When RhNi₂ (Cmcm, No. 63) is calculated with r²SCAN, the relative change in magnetic moment per unit volumetric strain, (dM/M)/(dV/V) is 0.61 and the incompressibility K is 227 GPa. We ran r²SCAN on Sc6RuSb2 (P-62m) and found that its saturation magnetic polarisation Js is 0.034 T and its spin polarization ratio at the Fermi level is 25 %. When Mn3Nb(PO4)4 (P1) is calculated with r²SCAN+U, the minimum phosphorus–oxygen bond distance d_min is 1.46 Å, the minimum manganese–oxygen bond distance d_min is 1.87 Å and the minimum niobium–oxygen bond distance d_min is 1.88 Å. When Ti4CuC3 (P63/mmc) is calculated with r²SCAN, the imaginary part of the dielectric constant due to interband transitions at 3 eV is 14 and the imaginary part of the dielectric constant due to interband transitions at 5 eV is 9.5.